Calculated properties

Q: What does r2SCAN+rVV10 with HSE06 band edges give for TiSi(210) [Pnma]/ScAlN2(010) [Pmc2_1] [wurtzite (10-10)] (remark: this method failed a lab check: a barrier's change between two metals on one substrate)?
A: The electron barrier is 1.92 eV and the hole barrier is 2.29 eV.

Q: What does r2SCAN+rVV10 give for the HfH2(112) [I4/mmm]/TaSi2(10-10) [P6_422] interface?
A: The work of separation is 3.59 J/m², the shortest distance across is 1.93 Å and the contact potential is -0.488 eV.